compound; symmetry; case; functional; remark; result
Hf2Al2Si2C5; R3m; neutral Al-on-Hf antisite (6-fold site), 44-atom cell; hybrid DFT (HSE06); -; density of states within about 0.4 eV of the Fermi level 0.095 states/eV per atom
Pt3Pd2Zn4; P-3m1; -; r2SCAN+SOC; -; density of states within about 0.4 eV of the Fermi level 0.306 states/eV per atom
monoclinic Re₂Mo₃S₁₀; Cm, No. 8; V(Re) (q = 0) (site 2 of 2), 30-atom supercell; rev-vdW-DF2; doubtful: the average over energy may be far from the value at the Fermi level itself, and can even change the other way; density of states within about 0.4 eV of the Fermi level 0.309 states/eV per atom
Ba3Zn4Ga2; C2/m; -; DFT (r2SCAN); -; density of states within about 0.4 eV of the Fermi level 0.820 states/eV per atom
Rh7Ni; Fm-3m; -; HSEsol; -; "density of states within about 0.4 eV of the Fermi level 0.743 states/eV per atom; spin polarisation near the Fermi level -11.07 %; largest spin moment on one atom 1.337 μB"
monoclinic Ni₄Pt₃Co; Cm, No. 8; Al(Pt) (site 3 of 3), substitution level 1/12; hybrid DFT (HSE06); -; "density of states within about 0.4 eV of the Fermi level 0.293 states/eV per atom; spin polarisation near the Fermi level -25.72 %; net spin moment of the cell 26.28 μB; largest spin moment on one atom 2.308 μB"
rhombohedral RhTa₂C; R-3m, No. 166; Mo(Ta), substitution level 1/14; rev-vdW-DF2; -; density of states within about 0.4 eV of the Fermi level 0.564 states/eV per atom
tetragonal Nb₂HfSr₃O₉; P4/mmm, No. 123; V(Nb) (q = 0), 30-atom supercell; rMS-RPBEl; -; density of states within about 0.4 eV of the Fermi level 0.422 states/eV per atom